MnGe2F6 (#14); HSE06 hybrid DFT; calculated energy band gap: 5.20 eV
KTl2TaSe4 (#121); HSE06 hybrid DFT; calculated energy band gap: 2.81 eV
ScCrO4 (C2221); HSE06 hybrid DFT; calculated energy band gap: 1.79 eV
CsC2N5 (#15); HSE06 hybrid DFT; calculated energy band gap: 5.59 eV
YbTe2 (#129); HSE06 hybrid DFT; calculated energy band gap: 0.00 eV
PbCoPuO6 (P-31c); r2SCAN+U; calculated energy band gap: 1.44 eV
Ag2CuBrCl3 (#166); HSE06 hybrid DFT; calculated energy band gap: 0.37 eV
(VO)3(AsO4)2·2H2O (#2); r2SCAN+U; calculated energy band gap: 1.24 eV
LaZn2GeN (#63); r2SCAN meta-GGA; calculated energy band gap: 0.00 eV
MnNbTe5 (#11); HSE06 hybrid DFT; calculated energy band gap: 0.00 eV
ScNiAl4 (#51); r2SCAN meta-GGA; calculated energy band gap: 0.00 eV
Rb4Ce3InSe8 (R-3m); r2SCAN+rVV10; calculated energy band gap: 0.00 eV
Cs2HgBr2F2 (#139); HSE06 hybrid DFT; calculated energy band gap: 3.38 eV
La4SiAsSe2 (#10); r2SCAN+rVV10; calculated energy band gap: 0.00 eV
Y2(SO4)3 (R-3c); HSE06 hybrid DFT; calculated energy band gap: 7.79 eV
Rb2TcI4Br2 (#12); r2SCAN+rVV10; calculated energy band gap: 1.25 eV
RbScTiBr6 (#15); HSE06 hybrid DFT; calculated energy band gap: 2.17 eV
Gd3YO6 (#36); r2SCAN meta-GGA; calculated energy band gap: 4.21 eV
CrTi2Se4 (#12); r2SCAN meta-GGA; calculated energy band gap: 0.00 eV
YScSe3 (#12); HSE06 hybrid DFT; calculated energy band gap: 1.44 eV
CsAgH2Cl4 (#23); HSE06 hybrid DFT; calculated energy band gap: 4.88 eV
CoInSn (#216); HSE06 hybrid DFT; calculated energy band gap: 0.00 eV
CsPaH2F8 (P-3); r2SCAN meta-GGA; calculated energy band gap: 4.88 eV
Sc3TaO7 (C2221); HSE06 hybrid DFT; calculated energy band gap: 5.09 eV
Ba2BiUSe6 (#14); r2SCAN+rVV10; calculated energy band gap: 0.91 eV
MnRhGeO6 (#102); HSE06 hybrid DFT; calculated energy band gap: 1.46 eV
Ni3RuGe2 (#26); HSE06 hybrid DFT; calculated energy band gap: 0.00 eV
Ta4CoC2 (#63); r2SCAN meta-GGA; calculated energy band gap: 0.00 eV
FeV2O6 (#14); HSE06 hybrid DFT; calculated energy band gap: 2.24 eV
YRuH5 (Immm); HSE06 hybrid DFT; calculated energy band gap: 1.19 eV
LiAc3Cr2O9 (C2); r2SCAN+U; calculated energy band gap: 0.97 eV
C7H7NO3 (P-1); HSE06 hybrid DFT; calculated energy band gap: 3.42 eV